Simulation summary

LiBaPO4 in No. 82; r2SCAN meta-GGA; density ρ 3.94 g/cm³; E_compound − E_competing phases 26 meV per atom; E_coh 5.53 eV per atom